DFT results

r²SCAN gives Tb2FeCo3 (R-3m) a formation enthalpy of -0.11 eV per atom.
r²SCAN predicts that Cd16Hg15NiO16Se16 (P1) has a formation enthalpy of -0.64 eV per atom.
r²SCAN+rVV10 predicts that Cd6Sn3Sr2 (P-62m) has a formation enthalpy of -0.36 eV per atom.
r²SCAN gives B2La3N3Ru2 (I4/mmm) a formation enthalpy of -1.14 eV per atom.
r²SCAN+U predicts that O13P3W2 (P2_1/c) has a formation enthalpy of -2.30 eV per atom.
GGA-PBEsol gives AsCaSc (I4/mmm) a formation enthalpy of -1.00 eV per atom.
r²SCAN+rVV10 predicts that In2SiTe4 (I-4) has a formation enthalpy of -0.09 eV per atom.
r²SCAN gives Al2AuNb (P4/mmm) a formation enthalpy of -0.32 eV per atom.